{"compound": "Hf2Ta2C3", "space_group": "C2/m", "system": "(001) surface, 5.3 Å film", "method": "rev-vdW-DF2", "remark": "doubtful: it includes the strain energy of another functional's geometry", "surface energy γ [J/m2]": 2.90}
{"compound": "(001) monoclinic CaZnP surface", "space_group": "C2/m", "system": "12.5 Å thick layer", "method": "PET-MAD-S 1.6 (machine-learned potential)", "surface energy γ [J/m2]": 0.56}
{"compound": "(010) monoclinic Ir2Rh3 surface", "space_group": "P2_1/m", "system": "5.7 Å thick layer", "method": "r2SCAN", "surface energy γ [J/m2]": 2.85}
{"compound": "(11-20) Hf2AlN MAX phase surface", "space_group": "P6_3/mmc", "system": "7.9 Å thick layer", "method": "PBEsol", "surface energy γ [J/m2]": 2.29}
{"compound": "(110) cubic NbNiCuAl surface", "space_group": "F-43m", "system": "4.2 Å thick layer", "method": "HSE06", "remark": "doubtful: it includes the strain energy of another functional's geometry", "surface energy γ [J/m2]": 1.91}
{"compound": "(11-20) rhombohedral Ti6GaC surface", "space_group": "R-3", "system": "3.9 Å thick layer", "method": "HISS", "remark": "doubtful: it includes the strain energy of another functional's geometry", "surface energy γ [J/m2]": 2.25}
{"compound": "(010) orthorhombic dimolybdenum carbide surface", "space_group": "Pnnm", "system": "5.2 Å thick layer", "method": "r2SCAN", "surface energy γ [J/m2]": 3.12}
{"compound": "IrPt", "space_group": "R-3m", "system": "(10-11) surface, 9.5 Å film", "method": "PET-OMat-S (machine-learned potential)", "surface energy γ [J/m2]": 2.04}
{"compound": "Ni8Al", "space_group": "I4/mmm", "system": "(001) surface, 3.5 Å film", "method": "HISS", "remark": "doubtful: it includes the strain energy of another functional's geometry", "surface energy γ [J/m2]": 1.44}
{"compound": "(010) anticotunnite lithium sulfide surface", "system": "9.4 Å thick layer", "method": "PBEsol", "surface energy γ [J/m2]": 0.63}
{"compound": "KNa2P", "space_group": "Fm-3m", "system": "(110) surface, 12.7 Å film", "method": "LDA (VWN)", "remark": "doubtful: it includes the strain energy of another functional's geometry", "surface energy γ [J/m2]": 0.50}
{"compound": "V5Cu", "space_group": "Cmmm", "system": "(010) surface, 12.0 Å film", "method": "HISS", "remark": "doubtful: it includes the strain energy of another functional's geometry", "surface energy γ [J/m2]": 3.27}
{"compound": "(110) tetragonal LiPdH surface", "space_group": "P4/mmm", "system": "15.6 Å thick layer", "method": "WC", "remark": "doubtful: it includes the strain energy of another functional's geometry", "surface energy γ [J/m2]": 1.20}
{"compound": "Nb2WMo3", "space_group": "Cmmm", "system": "(010) surface, 20.2 Å film", "method": "r²SCAN+SOC", "surface energy γ [J/m2]": 2.97}
{"compound": "(100) tetragonal Sc5SiTe4 surface", "space_group": "I4/m", "system": "4.5 Å thick layer", "method": "PBEsol", "surface energy γ [J/m2]": 0.87}
{"compound": "(100) tetragonal BaMnP surface", "space_group": "P4/nmm", "system": "9.4 Å thick layer", "method": "SevenNet-l3i5 (machine-learned potential)", "surface energy γ [J/m2]": 0.38}
{"compound": "(110) tetragonal HfTiNbSn surface", "space_group": "P4mm", "system": "7.4 Å thick layer", "method": "r2SCAN", "surface energy γ [J/m2]": 1.61}
{"compound": "(100) orthorhombic Ag2SbS3 surface", "space_group": "Imm2", "system": "9.2 Å thick layer", "method": "r²SCAN+SOC", "remark": "doubtful: the cells may differ in a second way, such as a distortion that only some of them made, so their differences needn't come from the stated change", "surface energy γ [J/m2]": 0.18}
{"compound": "(010) orthorhombic HfZr2N surface", "space_group": "Immm", "system": "4.4 Å thick layer", "method": "r²SCAN+SOC", "surface energy γ [J/m2]": 1.74}
{"compound": "(111) vacancy-ordered double perovskite rubidium hexachlorozirconate surface", "space_group": "Fm-3m", "system": "5.8 Å thick layer", "method": "BEEF-vdW", "remark": "doubtful: it includes the strain energy of another functional's geometry", "surface energy γ [J/m2]": 0.13}
{"compound": "(001) monoclinic Bi3GaO6 surface", "space_group": "P2_1/c", "system": "8.1 Å thick layer", "method": "LDA", "remark": "doubtful: it includes the strain energy of another functional's geometry", "surface energy γ [J/m2]": 1.00}
{"compound": "(10-10) hexagonal Sc3CuZn3Si2 surface", "space_group": "P-62m", "system": "11.1 Å thick layer", "method": "r2SCAN", "surface energy γ [J/m2]": 1.73}
{"compound": "(10-10) trigonal Cu4Zn3Al2 surface", "space_group": "P-3m1", "system": "3.6 Å thick layer", "method": "HSE06", "remark": "doubtful: it includes the strain energy of another functional's geometry", "surface energy γ [J/m2]": 1.32}
{"compound": "Al5As2Sb3", "space_group": "R3m", "system": "(11-20) surface, 6.3 Å film", "method": "HSE06", "surface energy γ [J/m2]": 0.67}